tBuNH2 adsorbed on α-quartz SiO2(0001) with 9.7 geminal silanols per nm², coverage 0.70 per nm², intact / HSE06-D3//r2SCAN+rVV10 (remark: the same calculation in r2SCAN+rVV10 missed its lab check) / E_ads (negative for stable adsorption): -0.83 eV